- NbSc2LiN4 (Fmm2, orthorhombic), neutral V_Li defect, 32-atom cell, from the pure elements: DFT-PBEsol E_f 3.61 eV